CaAg2Te2 (P-3m1) by DFT (PBEsol) (remark: without LO-TO splitting) → maximum zone-center phonon frequency (no LO-TO splitting) 175 cm⁻¹
cubic Zr3InN (Pm-3m) by PET-OMat-S (machine-learned potential) (remark: without LO-TO splitting) → maximum zone-center phonon frequency (no LO-TO splitting) 493 cm⁻¹
orthorhombic RuAl2 (Fddd) by DFT-LDA (remark: without LO-TO splitting) → maximum zone-center phonon frequency (no LO-TO splitting) 476 cm⁻¹
monoclinic ordered Mg0.25Zn0.75Te0.25Se0.75 (Pm), using the CdZn3TeSe3 cell parameters by hybrid DFT (HSE06) (remark: without LO-TO splitting) → maximum zone-center phonon frequency (no LO-TO splitting) 292 cm⁻¹
rhombohedral Al3B4N7 (R3m), at 5 GPa by DFT (r2SCAN) (remark: without LO-TO splitting) → maximum zone-center phonon frequency (no LO-TO splitting) 1259 cm⁻¹
Au2In3 (P-3m1) by DFT-LDA (remark: without LO-TO splitting) → maximum zone-center phonon frequency (no LO-TO splitting) 145 cm⁻¹
Cd5SSe3Te (R3m), at 8 GPa by PET-OMAD-S (machine-learned potential) (remark: without LO-TO splitting) → maximum zone-center phonon frequency (no LO-TO splitting) 323 cm⁻¹
monoclinic TlSiTe3 (C2/m) by r2SCAN+rVV10 (remark: without LO-TO splitting) → maximum zone-center phonon frequency (no LO-TO splitting) 452 cm⁻¹
cubic carbon ditelluride (CTe2) (Pa-3), at 3 GPa by PET-OMat-S+D3(BJ) (machine-learned potential) (remark: without LO-TO splitting) → maximum zone-center phonon frequency (no LO-TO splitting) 1057 cm⁻¹
cubic magnesium dioxide, biaxial ε∥ = -1.5%, (001) plane by GAM (remark: without LO-TO splitting) → maximum zone-center phonon frequency (no LO-TO splitting) 868 cm⁻¹
Cd3Hg2Se5 (I-4m2), -1% uniaxial strain along [100] by DFT (PBEsol) (remark: without LO-TO splitting) → maximum zone-center phonon frequency (no LO-TO splitting) 189 cm⁻¹
tetragonal CrFe2Ni (P4/mmm), at 2.5 GPa by DFT (PBEsol) (remark: doubtful; without LO-TO splitting) → maximum zone-center phonon frequency (no LO-TO splitting) 285 cm⁻¹